Calculated properties

We ran r²SCAN on a (111)-oriented surface of WCo6Ge [Fm-3m] and found that its surface formation energy is 1.95 J/m^2.
We ran r²SCAN on a (0001)-oriented surface of RhSn [P6/mmm] and found that its surface formation energy is 1.29 J/m^2.
We ran r²SCAN on a (20-23)-oriented surface of TbBeP [P6_3/mmc] and found that its surface formation energy is 1.50 J/m^2.
When the (001) surface of RaSc2Os [P4/nmm] is calculated with r²SCAN, the surface formation energy is 0.28 J/m^2.